Computed values

formula	symmetry	functional	result
orthorhombic PdSbS	Pca2$_{1}$	r²SCAN	number of 3p electrons per sulfur atom in filled states 4.6; occupied S 3p band center relative to the Fermi level -4.00 eV
hexagonal ZrCo$_{2}$Ga$_{3}$	P6/mmm	r²SCAN	ε$_{1}$ at 633 nm 1.2; optical dielectric constant (imaginary part, 633 nm) 18
hexagonal Ti$_{4}$InC$_{3}$	P6$_{3}$/mmc	r²SCAN	CIE L* 76; CIELAB red-green coordinate a* 1; CIE b* 5; C* 5
tetragonal Li$_{2}$Ag$_{4}$InGa	P4/mmm	r²SCAN	E$_{form}$ -0.21 eV per atom